Simulation summary

Within rev-vdW-DF2, the band of the wag of CH2 bonded to C and N (mixed with the umbrella of CH3 bonded to C; 2 modes per cell) at the reacting site before the step O-H* + (O)2Hf(NEtMe)2* → (O)3Hf(NEtMe)* + HNEtMe (earlier: Hf(NEtMe)4 binds at O-H and loses NEtMe as HNEtMe, then the grafted group loses NEtMe as HNEtMe to another O-H) on OH-terminated amorphous SiO2 (4.1 OH nm⁻²) (1.5 nm² supercell) (remark: not checked against measurements; one small patch, and a learned potential made the glass) is found to have a per-cell infrared absorption intensity for light polarized normal to the surface of 0.9 km/mol.